- 42 nm of P-doped Si (5×10²⁰ cm⁻³) on In-doped Si (1×10¹⁷ cm⁻³) annealed at 1250 °C for 0.0018 s with 0.6 times the equilibrium interstitial concentration: r2SCAN solubility by mass action in a pair-diffusion simulation surface concentration of electrically active dopant 31.4 10¹⁹ cm⁻³
- 60 nm of Ge with 1×10²⁰ cm⁻³ P on 1×10¹⁶ cm⁻³ Ga, after 15 s at 750 °C: VASP (LDA) surface concentration of electrically active dopant 5.64 10¹⁹ cm⁻³
- 15 nm of germanium doped to 3×10²⁰ cm⁻³ with gallium over a background antimony concentration of 1×10¹⁷ cm⁻³ following a 200 s anneal at 700 °C: VASP (LDA) surface concentration of electrically active dopant 16.1 10¹⁹ cm⁻³
- 10 nm Si with [P] = 7.5×10²⁰ cm⁻³ on a background of [B] = 1×10¹⁸ cm⁻³ (anneal: 1250 °C, 0.008 s, interstitial multiplier 0.4): r2SCAN solubility by mass action in a pair-diffusion simulation surface concentration of electrically active dopant 30.7 10¹⁹ cm⁻³